We ran r²SCAN on monoclinic In8Ga2Sn intermetallic (C2/m) and found that its reflectance at 450 nm is 88 %, its reflectance at 550 nm is 88 %, its reflectance at 633 nm is 88 % and its reflectance at 650 nm is 88 %.

When tetragonal Ga2BiP (gallium bismuth phosphide) (I-42d) is calculated with r2SCAN+rVV10, the linear pressure coefficient of Eg is 123 meV/GPa, the theoretical change in band gap per unit volumetric strain is -7.82 eV, the theoretical direct-gap volume deformation potential aV is -7.82 eV and the modulus of hydrostatic compression is 63.5 GPa.